First-principles data

PBEsol predicts that Ti2Rh8ZnIn3Ga2 (I4/mmm) has a volume of 14.6 Å^3/atom.
r2SCAN predicts that Ni substituting for In in TiAl3-type Pd3In (I4/mmm) (1 in 8) has a near-Fermi-level density of states (DOS, window half-width ≈ 0.4 eV) of 0.646 states/eV per atom, a spin polarization ratio near the Fermi energy of -8.14 %, a net spin magnetisation per cell of 1.665 Bohr magnetons and a largest atomic spin magnetic moment of 1.301 Bohr magnetons.
LDA predicts that the (001) face of SrSeO4 (strontium selenate) (I41/a, tetragonal) (6.1 Å thick layer) has an ionisation energy of 7.37 eV.
optB86b-vdW gives Pt2Cu (I41/amd, tetragonal) a computed E_gap of 0.00 eV.
PET-OMAD-S (machine-learned potential) predicts that a neutral Al-on-Mo antisite (next to 9 Al and 3 Pt) in Mo2PtAl9 (R3) (48-atom cell, from the pure elements) has an energy of formation of -0.68 eV.
PET-MAD-S 1.6 (machine-learned potential) gives Rb2TeCl4I2 (I4/m, tetragonal) a formation enthalpy of -1.34 eV per atom.
HSE06 predicts that ordered W0.5Mo0.5Ru3 (P-3m1, trigonal) has a near-Fermi-level density of states (DOS, window half-width ≈ 0.4 eV) of 0.803 states/eV per atom.
r2SCAN predicts that Li replacing Mg in Cs2SrMgBi2 (P-4m2, tetragonal) (substituted fraction x = 1/4) has a computed largest energy gap near the Fermi level of 0.923 eV and a computed E_gap (HOMO-LUMO) of 0.000 eV.
rVV10 gives an atomically thin sheet of TaMoSe4 (Cm, monoclinic) (2-layer-thick film) a cleavage energy Ecl of 0.50 J m-2.
PBEsol gives Cd substituting for Mn in MnAuSe4 (P2/m) (12.5% Cd) a near-Fermi-level density of states (DOS, window half-width ≈ 0.4 eV) of 0.395 states/eV per atom, a spin polarization ratio near the Fermi energy of -41.90 %, a net spin magnetisation per cell of 14.8 Bohr magnetons and a largest atomic spin magnetic moment of 2.364 Bohr magnetons.
HSE06+D3(BJ) predicts that ZrSe2 (zirconium(IV) selenide) (P63mc, hexagonal) has a computed largest energy gap near the Fermi level of 0.758 eV and a computed E_gap (HOMO-LUMO) of 0.758 eV. In experiments on ZrSe2 (1T, P-3m1), the band gap is 1.1 eV.
r2SCAN+D3(BJ) gives Rh substituting for Sn in alpha-Sn (Fd-3m) (1 in 32) a substitution energy of 1.08 eV.
HSE12 predicts that an ordered AlAs0.5Sb0.5(11-20) slab (P3m1, trigonal) (6.3 Å thick layer) has a computed smallest direct gap of 1.522 eV.
PBEsol gives F replacing O in Ba2HfNbO6 (I4/mmm, tetragonal) (substituted fraction x = 1/18) a near-Fermi-level density of states (DOS, window half-width ≈ 0.4 eV) of 0.280 states/eV per atom.
r2SCAN predicts that a Co2Ag(10-11) slab (P-3m1, trigonal) (4.5 Å thick layer) has a WF of 4.50 eV.
HSE06 predicts that a neutral Zn vacancy (next to 4 Rh, 3 Si and 4 Zn) in ordered Mg0.5Zn1.5RhSi (P3m1, trigonal) (pure-element reservoirs, 32-atom supercell) (remark: doubtful: it includes the strain energy of another functional's geometry) has an energy of formation of 1.60 eV.
PBE0 predicts that ordered Ta0.25Nb0.75NO (C2, monoclinic) (remark: doubtful: it includes the strain energy of another functional's geometry) has a mixing energy relative to TaNO and NbNO in the I41md structure of -0.019 meV/atom.
PBEsol gives ScRhAu2 (I4/mmm) a near-Fermi-level density of states (DOS, window half-width ≈ 0.4 eV) of 0.512 states/eV per atom.
r2SCAN+SOC gives Zr5Te4 (I4/m, tetragonal) (remark: doubtful: it includes the strain energy of another functional's geometry) a formation enthalpy of -0.96 eV per atom.
PBEsol predicts that ordered Ta2Mo0.5W0.5Co5 (Fmmm, orthorhombic) has a near-Fermi-level density of states (DOS, window half-width ≈ 0.4 eV) of 1.038 states/eV per atom and a mixing energy relative to Ta2WCo5 and Ta2MoCo5 in the Pmmm structure of -0.308 meV/atom.
r2SCAN predicts that Sc3AuAl2 (P4/mmm) has a C33 of 117.2 GPa, a C44 of 72.49 GPa, a polycrystalline Poisson's ratio ν (Hill average) of 0.294, a speed of sound (longitudinal, polycrystalline) of 5.183 km s⁻¹, a transverse wave speed cT in a polycrystalline solid of 2.797 km s⁻¹ and an elastic Debye temperature θD of 346.3 K.
PET-MAD-S 1.6 (machine-learned potential) predicts that S replacing As in ordered In0.75Al0.25P0.5As0.5 (Cmm2, orthorhombic) (substituted fraction x = 1/8) has a substitution energy of -0.55 eV.
r2SCAN gives a TiAgIn(100) slab (C2/m, monoclinic) (14.3 Å thick layer) an average nearest-neighbor distance ⟨dNN⟩ of 2.856 Å, a separation of the film's two opposite outermost atomic planes of 12.33 Å and a closest atom–atom distance of 2.789 Å.
HSE06 predicts that Pt substituting for Pd (site 1 of 3) in Ca6Pd5 (C2/m) (1 in 15) has a substitution energy of -0.49 eV.